| Formula | Space group | Method | Result |
|---|---|---|---|
| tetragonal Pt6HfCr | P4/mmm | DFT (LDA) | density of states within about 0.2 eV of the Fermi level 0.973 states/eV per atom; spin polarisation near the Fermi level 60.70 %; largest spin moment on one atom 2.712 μB |
| trigonal In2NSb | P3m1 | DFT-PBEsol | density of states within about 0.2 eV of the Fermi level 0.371 states/eV per atom |